formula	case	functional	mean Born effective charge of Zr [e]	mean Born effective charge of O [e]
monoclinic (P21/c) ZrO2	stress-free	r2SCAN+rVV10	5.30	-2.65